Simulation summary

Task: estimate the DFT-HSE06 result for the Mo_In-Fᵢ associate in bixbyite In₂O₃ (charge 0, spin 1, on the In site with 6 O at a mean 2.19 Å, about C1 symmetry, nucleus: In with 6 O at 2.11 to 2.21 Å, 3.41 Å from the atom with the most spin) (remark: the isotropic part lacks core polarization).
Answer: principal ¹¹⁵In hyperfine value (smallest in size) 72.0 MHz, principal ¹¹⁵In hyperfine value (middle in size) 72.2 MHz and principal ¹¹⁵In hyperfine value (largest in size) 74.9 MHz

Q: What does DD-PBE0 on HSE06 geometries give for the Hf_Al-S_N associate in AlN (charge +1, spin 1/2, about Cs symmetry, nucleus: Al with 4 N at 1.86 to 1.96 Å, 2.83 Å from the atom with the most spin) (remark: the isotropic part lacks core polarization)?
A: The isotropic ²⁷Al hyperfine coupling a is 21.8 MHz and the axial ²⁷Al hyperfine coupling b (A∥ = a + 2b) is 0.43 MHz.

Task: estimate the rev-vdW-DF2 result for *HCOOH → *COOH + *H on CO*-precovered Ru(0001), 5.9 CO* nm⁻² (simulation cell of 1.02 nm² in the surface plane) (remark: this method missed its lab check on clean surfaces' barriers; the barrier may be too high, as the path starts above the reactants' lowest state; any barrier to entering the layer is left out).
Answer: energy of the transition state relative to the gas-phase reactant -0.49 eV

Task: estimate the LAK on r2SCAN geometries result for an O atom (bonded to 4 In at 2.06 to 2.51 Å) in indium zinc oxide (amorphous, 1 In per 1 Zn) (pristine, quenched model 5) (remark: such values missed their lab check; a learned potential made the glass).
Answer: quadrupole coupling C_Q of ¹⁷O -2.25 MHz

Task: estimate the PBEsol on r2SCAN+rVV10 geometries result for a freestanding (001)-oriented Hf₀.₅Zr₀.₅O₂ thin film 6 cation layers thick, cut from the ferroelectric orthorhombic Pca2_1 phase (polar axis c, Hf and Zr in alternating planes, 1×2 cell, with 2 OH⁻ on the positive face and 2 H⁺ on the negative face, doped with 2 In for Hf and 1 O vacancy per 53 Å² cell, dopants in the middle layers) (remark: not checked against measurements; includes a rearrangement of a face; sensitive to the arrangement of H; its sign can depend on which middle layer the dopants took).
Answer: change on doping in the vacuum-level step (polarization's positive face minus polarization's negative face) -1.19 eV

Task: estimate the ωB97M-V/SMD//B3LYP-D4 result for the third transition state in the aqueous cleavage of the Si-O bond of SiF3-OGa(OH)2(H2O) (a cluster model of a silicate of Ga) by OH⁻ (3 further explicit waters, etchant at 1 mol/L, associative path; at this point: H transfer).
Answer: Si-O Wiberg bond order (bond to the leaving group) 0.65, intrinsic atomic orbital charge on the central Si 2.00 e and intrinsic atomic orbital charge on the leaving O -0.92 e

Task: estimate the DFT-r2SCAN result for Sᵢ in Ni₂Si in Pnma (other low-energy S site, coordination shell 5 Ni + 2 Si, distance to nearest ideal Si position 1.54 Å).
Answer: shortest S-Ni distance 2.06 Å and shortest S-Si distance 2.08 Å

Q: What does DFT-r2SCAN give for Sb at the Σ17 (530)[001] symmetric tilt grain boundary in bcc Mo (substituting for Mo 2.6 Å from the boundary plane, one solute atom per 0.87 nm²) (remark: this method missed its lab check)?
A: The segregation energy from a substitutional site in bulk Mo (negative if bound) is -0.16 eV.

Q: What does harmonic transition-state theory on optB88-vdW//rev-vdW-DF2 give for AlCl₃* → AlCl₂* + Cl* on Al-terminated Al₃Ta(110) with 17.2 Al/nm² preadsorbed (simulation cell of 1.4 nm² in the surface plane) (remark: the same calculation in rev-vdW-DF2 missed its lab check on clean surfaces' barriers; the saddle has no imaginary mode on a rigid slab; may be too fast, as any rise to the separated fragments isn't counted)?
A: The log10 of the forward rate constant in s⁻¹ (200 °C) is 10.9, the log10 of the forward rate constant in s⁻¹ (300 °C) is 11.3, the log10 of the forward rate constant in s⁻¹ (400 °C) is 11.5 and the log10 of the reaction probability per collision from the gas (300 °C) is 0.0.

Q: What does HSE06 ΔSCF on r2SCAN+rVV10 geometries give for a C atom (in C5H14NOSn; bonded to H, 2 C and Sn) of the adsorbed product of the step O-Sn(iPr)(NMe2)2* + H2O → O-Sn(iPr)(NMe2)(OH)* + HNMe2 (earlier: Sn(iPr)(NMe2)3 binds at O-H and loses NMe2 as HNMe2) on hydroxylated (0001) surface of wurtzite ZnO with 5.6 bridging OH groups per nm² (at a coverage of 0.92/nm²) (remark: not checked against measurements; the slab has an unscreened polarization field; the product may have lower forms)?
A: The core-level C 1s binding-energy shift (relative to C bonded to H, 2 C and Sn in gaseous Sn(iPr)(NMe2)3) is -2.26 eV.

Q: What does r2SCAN on r2SCAN+rVV10 geometries give for a Ti atom (in C6H18N3Ti; bonded to 3 N, and to Si of the surface) of the adsorbed product of the step Si-H* + Ti(NMe2)4 → Si-Ti(NMe2)3* + HNMe2 on Si0.5Ge0.5(100)-(2×1), with one H on each dimer atom (coverage 0.82 per nm²) (remark: one random arrangement of the alloy; the product may have lower forms)?
A: The Bader charge of Ti (ground state) is 1.88 e, the Bader charge of Ti (with the core hole, counting its charge) is 1.53 e and the adsorbate's gain of Bader electrons with the core hole (which overstates the charge transfer) is 0.49.

Task: estimate the HSE06 ΔSCF on r2SCAN+rVV10 geometries result for an O atom (bonded to C and Al, and to Si of the surface) of intact adsorbed AlMe2(OiPr) on bare β-Si3N4(0001) (coverage 0.67 per nm²) (remark: its lab check passed, but had no case like this; the surface is metastable, as it has a lower form; at best metastable, as a reacted form is lower).
Answer: core-level O 1s binding energy (from the vacuum level of the adsorbate-free surface, calibrated to one measured line) 539.13 eV

Q: What does DFT-r2SCAN give for O_i near the SiO₂/Al₀.₂₅Ga₀.₇₅N interface, both polar faces of Al₀.₂₅Ga₀.₇₅N (0.3 Å into the amorphous SiO2 from interface 2, the N face, (000-1), of Al0.25Ga0.75N against SiO2, bonded to 1 Ga + 1 O + 1 Si at charge +2, bonded to 1 Ga + 1 Si at charge -2) (remark: one site in one model; the defect moves or rebonds away from this site; not converged with the cell's size; an unsure charge correction; its depth differs with its charge; the same calculation in HSE06 missed its lab check)?
A: The effective correlation energy U (charge -1) is -2.03 eV.

Q: What does r2SCAN with a full core hole give for an O atom (neighbours Ga at 1.90 Å (which has 4 O), Zn at 1.98 Å (4 O), Zn at 2.05 Å (4 O), Zn at 2.10 Å (4 O); 1.75 Å from the defect) at an O vacancy (charge +2; the missing O was bonded to 2 Ga and 2 Zn; nearest metals Ga at 1.8 Å, Zn at 2.3 Å, Zn at 2.6 Å, Ga at 2.6 Å and Zn at 3.0 Å) in gallium zinc oxide (amorphous, 2 Ga per 1 Zn) (1 eV broadening, energies calibrated against the measured ZnO peak) (remark: not checked against measurements; a learned potential made the glass; includes a lasting rearrangement of the glass)?
A: The peak cross-section of the O K-edge absorption (1st of 3 peaks) is 1.05 Mb, the peak cross-section of the O K-edge absorption (2nd of 3 peaks) is 1.05 Mb and the peak cross-section of the O K-edge absorption (3rd of 3 peaks) is 0.53 Mb.

Task: estimate the HSE06 on r2SCAN geometries result for a Ga atom (bonded to 4 O; 3.52 Å from the defect) at an O vacancy holding two H (charge +2; as one H on metal and a hydroxyl; the missing O was bonded to 3 Ga; nearest metals Ga at 1.9 Å, Ga at 1.9 Å, Ga at 3.1 Å, Ga at 3.8 Å and Ga at 3.9 Å) in amorphous In-Ga oxide (In:Ga = 1:5) (remark: such values missed their lab check; a learned potential made the glass; the sign means little, as η is near 1).
Answer: quadrupole coupling C_Q of ⁷¹Ga -19.5 MHz

Q: What does transition-state theory on r2SCAN+rVV10 give for a single Cr adatom at a close-packed step of Cu(100) (remark: this method missed its lab check on barriers)?
A: The rate per path of descending the step by a hop (25 °C) is 5.8 s⁻¹, the rate per path of descending the step by a hop (100 °C) is 1400 s⁻¹, the rate per path of descending the step by a hop (250 °C) is 700000 s⁻¹ and the rate per path of descending the step by a hop (400 °C) is 2.2e+07 s⁻¹.

Task: estimate the r2SCAN on r2SCAN+rVV10 geometries result for a C atom (in C7H12NZr; bonded to H, 2 C and Zr; one of 5 alike) of the adsorbed product of the step O-Zr(C5H5)(NMe2)2* → O-ZrH(C5H5)(NMe2)* + MeN=CH2 (earlier: ZrCp(NMe2)3 binds at O-H and loses NMe2 as HNMe2) on hydroxylated monoclinic ZrO2(-111), with 4.5 bridging OH per nm² (coverage 0.75 per nm²) (remark: the product may have lower forms).
Answer: Bader charge of C (ground state) -0.21 e, Bader charge of C (with the core hole, counting its charge) -1.28 e, adsorbate's gain of Bader electrons with the core hole (which overstates the charge transfer) 0.21 and range of the initial-state C 1s shifts over the like atoms (highest less lowest) 0.15 eV

Task: estimate the DFT-r2SCAN result for monolayer GeS in the SnS structure (at +2% strain along the armchair axis with the other axis held, in a form that is relaxed from a start with the two planes slid opposite ways, and the metals close together between the chalcogens, on the polar form's lattice) (remark: not checked against measurements).
Answer: energy relative to the polar form 87.88 meV per 4-atom cell

Task: estimate the LAK on r2SCAN geometries result for a Zn atom (bonded to 4 O; 3.12 Å from the defect) at two interstitial H from a split H2 (charge 0; as one H on metal and a hydroxyl; the metals nearest to either H are Zn at 1.6 Å, Zn at 2.3 Å, Zn at 2.4 Å, Zn at 2.4 Å and Zn at 2.6 Å) in indium zinc oxide (amorphous, 1 In per 3 Zn) (remark: such values missed their lab check; a learned potential made the glass).
Answer: quadrupole coupling C_Q of ⁶⁷Zn -15.2 MHz

Q: What does r2SCAN + T-matrix and Boltzmann transport give for Ti on C's site in C in Fd-3m (charge -1, 1 unpaired electron, no free-carrier scattering, 1e20 defects/cm³, 300 K, relaxation-time approximation) (remark: this method missed its lab check on dopants that give free carriers; leaves out scattering by the defect's spin or reorientation; rough, as its electronic state depends on the k-points)?
A: The phonon frequency (below which 50% of the heat is carried) is 9.4 THz and the phonon mean free path (below which 50% of the heat is carried) is 160 nm.

Task: estimate the harmonic transition-state theory on rev-vdW-DF2 result for the elementary step HI* + O* → OH* + I* on Ti₅Si₃(0001) with mixed Si/Ti termination (remark: this method missed its lab check on barriers; the program warned about an electronic state; the barrier may be far too high, as the path may not begin at the reactant's lowest pose).
Answer: log10 of the backward rate constant in s⁻¹ (300 °C, per site at unit coverages) -0.3

Task: estimate the RPBE//rev-vdW-DF2 result for the reaction Rh(Me-amd)(CO)2* → Rh(CO)2* + Me-amd* on Rh(111) precovered with 10.2 H per nm² (1.57 nm² cell, Me-amd: N,N'-dimethylacetamidinate) (remark: a ligand is bound by another atom than usual; the barrier may be far too high, as the path may not begin at the reactant's lowest pose; DFT didn't follow the whole path).
Answer: activation barrier from the adsorbed reactant 0.50 eV

Q: What does r2SCAN on HSE06 geometries give for Re_Ga in GaN (charge +1, spin 1/2, about Cs symmetry, nucleus: Ga with 4 N at 1.93 to 1.98 Å, 3.25 Å from the atom with the most spin, mean of 2 alike)?
A: The quadrupole coupling eQVzz/h of ⁶⁹Ga is 15.0 MHz and the net spin on the atom (in its Voronoi cell) is 0.001 electrons.

Q: What does HSE06 on r2SCAN geometries give for InN (P63mc) with S on 2.78% of the N sites (8.9×10²⁰ cm⁻³) (periodic array of neutral dopants, at the undoped r2SCAN lattice, no spin-orbit coupling) (remark: not checked against measurements)?
A: The number of free electrons per dopant is 1 and the computed band gap of the undoped host is 0.660 eV.